Q: What does LAK on r2SCAN geometries give for an O atom (bonded to 1 In and 2 Ga; 3.11 Å from the defect) at an O vacancy holding one H (charge +1; as H on metal; the missing O was bonded to 3 In; nearest metals In at 1.9 Å, In at 2.2 Å, In at 2.3 Å, Ga at 2.9 Å and Ga at 3.5 Å) in amorphous InGaZnO₄ quenched at 3 K/ps (remark: such values missed their lab check; a learned potential made the glass)?
A: The ¹⁷O quadrupolar coupling constant C_Q is 4.71 MHz.